## B1 TaC
HSE12s results
calculated electronic band gap: 0.00 eV